DFT results

1. MoO2Br2 on Zn-precovered Mo(110) (14.3 Zn/nm²), 1.12 nm² cell: optB88-vdW//rev-vdW-DF2 (remark: the same calculation in rev-vdW-DF2 missed its lab check on clean surfaces) energy of adsorption (negative = exothermic) -1.45 eV
2. trimethylsiloxy-functionalized α-cristobalite SiO2(101) (2.4 OSiMe3 and 2.4 OH per nm²) with adsorbed XeF2, coverage 0.61 per nm², intact: rev-vdW-DF2//r2SCAN+rVV10 (remark: not checked against measurements; distant slab atoms move, so it may depend on the cell's size; one of several forms of this termination; at best metastable, as a reacted form is lower in r2SCAN+rVV10) adsorption energy, defined as E(adsorbate/surface) − E(surface) − E(free adsorbate) -0.49 eV
3. Ru(EtCp)2 adsorbed on bare monoclinic ZrO2(-111), coverage 0.75 per nm², intact: ωB97M-V//r2SCAN+rVV10 (remark: not checked against measurements) adsorption energy, defined as E(adsorbate/surface) − E(surface) − E(free adsorbate) -1.34 eV
4. HF-adsorbed hydroxylated m-HfO2 (-111) surface, 2.3 bridging and 2.3 terminal OH groups/nm², coverage 0.76 per nm², intact: RPBE-D3//r2SCAN+rVV10 (remark: not checked against measurements; at best metastable, as a reacted form is lower in r2SCAN+rVV10) adsorption energy, defined as E(adsorbate/surface) − E(surface) − E(free adsorbate) -0.44 eV
5. Pt(MeCp)Me3 adsorbed on bare MgO(100), coverage 0.71 per nm², intact: r2SCAN+rVV10 (remark: not checked against measurements) adsorption energy, defined as E(adsorbate/surface) − E(surface) − E(free adsorbate) -0.73 eV
6. H2/fluorinated rutile-TiO2(110) (F_t 5.2 nm⁻², F_br 5.2 nm⁻²), coverage 0.87 per nm², intact: r2SCAN+rVV10 (remark: not checked against measurements; depends on the slab's thickness; the surface is metastable, as it has a lower form) adsorption energy, defined as E(adsorbate/surface) − E(surface) − E(free adsorbate) -0.06 eV
7. tris(N,N'-diisopropylformamidinato)indium adsorbed on bare Cu(111), coverage 0.67 per nm², intact: vdW-DF2 (remark: the same calculation in r2SCAN+rVV10 missed its lab check) adsorption energy, defined as E(adsorbate/surface) − E(surface) − E(free adsorbate) -0.93 eV
8. ZrCl4 adsorbed on bare Ge(100), with buckled dimers (p(2×2)), coverage 0.78 per nm², intact: RPA+rSE@PBEsol//r2SCAN+rVV10 (remark: not checked against measurements) adsorption energy, defined as E(adsorbate/surface) − E(surface) − E(free adsorbate) -1.37 eV
9. SiF3I surface species on a NiSi2(111) slab with silicon termination: optB88-vdW//rev-vdW-DF2 (remark: the same calculation in rev-vdW-DF2 missed its lab check) energy of adsorption (negative = exothermic) -0.43 eV, formation energy referenced to gas-phase HF, SiH4, HI and H2 -5.03 eV
10. H2Se adsorbed at the bare (0001) face of α-Al2O3, coverage 0.73 per nm², intact: ωB97M-V//r2SCAN+rVV10 (remark: not checked against measurements; at best metastable, as a reacted form is lower in r2SCAN+rVV10) adsorption energy, defined as E(adsorbate/surface) − E(surface) − E(free adsorbate) -0.87 eV
11. Al(CH3)3 coadsorbed with a pre-existing Cp adlayer (3.7 per nm²) on Al/Ni-terminated NiAl(110), 1.64 nm² cell: r2SCAN+rVV10//rev-vdW-DF2 (remark: the same calculation in rev-vdW-DF2 missed its lab check on clean surfaces; it may split as it lands) energy of adsorption (negative = exothermic) -0.76 eV
12. atomic Cl adsorbed on Al-terminated θ-CuAl2(001) precovered with 6.8 CH3 per nm², 1.46 nm² cell: optB88-vdW//rev-vdW-DF2 (remark: the same calculation in rev-vdW-DF2 missed its lab check on clean surfaces; the surface itself rearranges) energy of adsorption (negative = exothermic) -3.52 eV, change in E_ads with respect to the pristine surface (positive = less strongly bound) 0.42 eV
13. O2 adsorbed on the (0001) face of ruthenium already covered with 1.3 cyclopentadienyl ligands per square nanometer, 1.59 nm² cell: optB88-vdW//rev-vdW-DF2 (remark: the same calculation in rev-vdW-DF2 missed its lab check on clean surfaces; an adsorbed state may be short-lived; it may split as it lands) energy of adsorption (negative = exothermic) -2.43 eV
14. Co(CO)3(NO)(ads) on Si0.5Ge0.5(100)-(2×1)-H, with two H per dimer, one on each atom, coverage 0.82 per nm², intact: ωB97M-V//r2SCAN+rVV10 (remark: not checked against measurements; one random arrangement of the alloy) adsorption energy, defined as E(adsorbate/surface) − E(surface) − E(free adsorbate) -0.40 eV
15. SiH2Cl2 adsorbed on bare AlN(10-10), coverage 1.08 per nm², intact: HSE06-D3//r2SCAN+rVV10 (remark: not checked against measurements; at best metastable, as a reacted form is lower in r2SCAN+rVV10) adsorption energy, defined as E(adsorbate/surface) − E(surface) − E(free adsorbate) -1.10 eV
16. ZnEt2 adsorbed on GaN(0001), with OH on three in four of the top Ga atoms and H2O on the rest, coverage 0.95 per nm², intact: HSE06-D3//r2SCAN+rVV10 (remark: not checked against measurements; the slab has an unscreened polarization field; the surface is metastable, as it has a lower form) adsorption energy, defined as E(adsorbate/surface) − E(surface) − E(free adsorbate) -0.61 eV